* AcSiS3 (P2_1/c): r²SCAN+rVV10 shifted to the HSE06 gap long-wavelength refractive index 2.36, optical dielectric constant 5.56, n(589 nm) 2.46, Δn(λ → ∞) 0.036, birefringence value (Δn) at λ = 589 nm 0.037, Vd 19
* TaRhAl2 (P4/mmm): r2SCAN E_f -0.72 eV/atom
* Li2PbI4 (C2/m): r²SCAN+rVV10 electron effective mass mn* (density of states) 0.43 m_e, Nc at 300 K 7.1e+18 cm^-3, energy separation to the next conduction band 0.69 eV, mh* 0.83 m_e, hole DOS effective mass 1.1 m_e, Nv at 300 K 3.1e+19 cm^-3
* La2NiGe2 (C2/m): r2SCAN shear modulus G 31.8 GPa, tensile modulus 82.6 GPa, Poisson's ratio (μ) 0.30, mass density 6.97 g/cc, inverse volume compressibility 66.8 GPa, universal anisotropy 0.67
* Tl3MnSb2Se6 (C2/m): r²SCAN+rVV10 main component Vzz of the EFG tensor at Mn 0.05 ×10²¹ V/m², Mn quadrupolar asymmetry parameter ηQ 0.11, magnitude of e²qQ/h at the Mn site 0.377 MHz, highest ν_NQR(Mn) 0.113 MHz, main component Vzz of the EFG tensor at Sb 0.18 ×10²¹ V/m², Sb quadrupolar asymmetry parameter ηQ 0.36
* MoCr5Rh6 (P2/m): r2SCAN plasma frequency ωp 3.52 eV, root mean square (RMS) electron velocity on the Fermi surface 2.70 ×10⁵ m/s, ρλ 12.7 ×10⁻¹⁶ Ω m², minimum plasma energy ħω_p 3.13 eV, ωp,max 3.72 eV, ρ × λ (best axis) 11.3 ×10⁻¹⁶ Ω m²
* LiBaPt2Sn2 (P-3m1): r2SCAN CIE 1976 lightness 80, CIE 1976 a* coordinate 1, CIE b* 16, CIE 1976 a,b chroma 16
* KTaV2O8 (Pnma): r²SCAN shifted to the HSE06 gap n (E ∥ a, λ = 589 nm) 2.08, n (E ∥ b, λ = 589 nm) 2.04, refractive index along the c axis at 589 nm 2.08
* La2GeSe (P4/mmm): r²SCAN+rVV10 D(EF) 0.23 per eV per atom
* Ba4CaLa3Te8 (R-3m): r²SCAN+rVV10 barycentre of the filled part of the Te 5s band referenced to the Fermi energy -11.89 eV, Te 5p orbital occupancy per atom 5.0, barycentre of the filled part of the Te 5p band referenced to the Fermi energy -3.60 eV
* C14H10Cl4FeO2S7 (P-1): r²SCAN+rVV10 Fe 3d orbital occupancy per atom 6.0, occupied Fe 3d band centre relative to the VBM -5.01 eV, H 1s orbital occupancy per atom 0.7, occupied H 1s band centre relative to the VBM -5.89 eV, C 2p orbital occupancy per atom 2.6, occupied C 2p band centre relative to the VBM -5.96 eV
* Mg2ScPaS6 (R3): r2SCAN Sc 3d orbital occupancy per atom 1.5, Pa 6d orbital occupancy per atom 2.7, Pa 5f orbital occupancy per atom 1.7, occupied Pa 5f band centre relative to the VBM -1.04 eV, S 3p orbital occupancy per atom 4.8, occupied S 3p band centre relative to the VBM -1.64 eV
* Ca4CuZn (P4/mmm): r2SCAN minimum calcium–copper bond distance d_min 3.09 Å, minimum calcium–zinc bond distance d_min 3.14 Å
* La2Ag3Sn6 (Cmcm): r2SCAN E_f -0.43 eV/atom
* indium metal (Fddd): r2SCAN shear modulus G 6.5 GPa, tensile modulus 18.7 GPa, Poisson's ratio (μ) 0.43, mass density 7.23 g/cc, inverse volume compressibility 41.5 GPa, universal anisotropy 1.6; vs measured: In (face-centred tetragonal, I4/mmm): shear modulus 3.73 GPa, Young's modulus 10.8 GPa, density 7.31 g/cm³ (293 K); In (tetragonal, I4/mmm): Poisson's ratio 0.4498, bulk modulus 41.1 GPa (298 K)
* Gd4Cu2O (I4/mmm): r2SCAN E_f -0.91 eV/atom
* BaIn2ThBr8 (Pmmm): r²SCAN+rVV10 Ba 5p orbital occupancy per atom 6.0, occupied Ba 5p band centre relative to the VBM -12.55 eV, In 5s orbital occupancy per atom 1.9, occupied In 5s band centre relative to the VBM -2.36 eV, In 5p orbital occupancy per atom 0.8, Th 6d orbital occupancy per atom 2.0
* Cu2MnSiSe4 (I-42m): r2SCAN hull distance 2 meV per atom, cohesive energy 3.74 eV/atom, mass density 5.04 g/cc
* monoclinic barium bismuth oxide (C2/m): r2SCAN elastic stiffness C46 -2.0 GPa
* SrMg3Ge2 (C2/m): r2SCAN elastic stiffness C11 99.1 GPa, elastic stiffness C12 24.7 GPa, elastic stiffness C13 25.7 GPa, elastic stiffness C22 91.0 GPa, elastic stiffness C23 33.6 GPa, elastic stiffness C33 79.5 GPa
* Hf5N4 (I4/m): r2SCAN mean Bader charge on hafnium atoms 1.61 e, mean Bader charge on nitrogen atoms -2.01 e
* Ba3Sc2O5Br2 (I4/mmm): r²SCAN+rVV10 mean atomic volume 18.9 A^3/atom
* Ba3NpF10 (Cmcm): r²SCAN+U E_f -4.16 eV/atom
* Ca3Mn3N5 (P-1): r2SCAN hydrostatic pressure coefficient of the energy gap -19.3 meV/GPa, calculated derivative of the band gap with respect to ln V 1.98 eV, calculated volume deformation potential of the minimum direct band gap 1.18 eV, d ln M/d ln V 0.81, inverse volume compressibility 102 GPa